Calculated properties

orthorhombic Cu2Si2PN5 in No. 36 | DFT-HSE06 | calculated least direct gap 3.78 eV
tetragonal FeTaO4 in No. 113 | DFT-HSE06 | calculated band gap 3.65 eV
tetragonal CoGa2 in No. 123 | DFT-r2SCAN (remark: the magnetic order is undecided) | net moment 0.00 μB/atom
tetragonal Li2CaCoO4 in No. 121 | DFT-r2SCAN | volume 10.8 Å³/atom
orthorhombic LiFeF4 in No. 60 | r2SCAN+U | calculated band gap 3.92 eV
tetragonal RbLuAgTe4 in No. 129 | r2SCAN+rVV10 | lowest plasma frequency of any direction 0.16 eV | highest plasma frequency of any direction 5.71 eV | root-mean-square Fermi velocity 10.17 10⁵ m/s | resistivity times mean free path 27.0 10⁻¹⁶ Ω m² | resistivity times mean free path, along the best axis 18.0 10⁻¹⁶ Ω m² | spin polarisation of the current, negative for the minority spin 0.0 %
monoclinic Mg2TaN3 in No. 12 | DFT-r2SCAN | density 7.23 g/cm³ | energy above competing phases -205 meV/atom | cohesive energy 5.61 eV/atom
tetragonal Ti2H3 in No. 134 | DFT-PBE | density 3.93 g/cm³ | energy above competing phases 10 meV/atom | cohesive energy 3.91 eV/atom | states at Fermi level 0.78 per eV per atom
hexagonal GdZn2 in No. 191 | DFT-PBE | net moment 2.49 μB/atom
triclinic LiCaC2N in No. 1 | DFT-r2SCAN | volume 12.5 Å³/atom
hexagonal Ni3Pt3Ge2Si in No. 189 | DFT-r2SCAN | density 13.03 g/cm³ | energy above competing phases 14 meV/atom | cohesive energy 5.28 eV/atom | states at Fermi level 0.26 per eV per atom
trigonal Cs2PtC2 in No. 164 | DFT-r2SCAN | density 5.51 g/cm³ | cohesive energy 4.63 eV/atom
hexagonal MnCr3N4 in No. 187 | DFT-PBE | net moment 0.00 μB/atom
KRhO3 in Pm-3m | DFT-r2SCAN | largest atomic moment 1.07 μB | magnetisation 0.47 T | size of the spin polarisation at Fermi level 61 % | lead of parallel spins over the best other order 21 meV per magnetic atom
KDy2NiO5 in C2/m | DFT-r2SCAN (remark: 4f moments left out) | net moment 0.08 μB/atom
LuThPt2 in Amm2 | DFT-r2SCAN | volume 22.7 Å³/atom
triclinic H3Br4O2Cl in No. 1 | HSE06+D3 | net moment 0.00 μB/atom
rhombohedral ZnFe(CO3)2 in No. 148 | r2SCAN+U | largest atomic moment 3.51 μB | magnetisation 0.00 T | lead of parallel spins over the best other order -1 meV per magnetic atom
hexagonal V3O2N2H in No. 187 | DFT-PBE | bulk modulus 277 GPa
RbNaCu6S4 in P-1 | DFT-HSE06 | band gap by HSE06 1.48 eV
hexagonal PbThF6 in No. 187 | DFT-PBE | density 7.79 g/cm³ | energy above competing phases 83 meV/atom | cohesive energy 5.41 eV/atom
hexagonal Ba2AuAlSi2 in No. 187 | DFT-r2SCAN | energy of formation -0.57 eV/atom
monoclinic RbPd3O6 in No. 8 | HSE06+D3 | energy of formation -0.51 eV/atom
tetragonal Ba2Zr5O9 in No. 123 | DFT-r2SCAN | volume 14.8 Å³/atom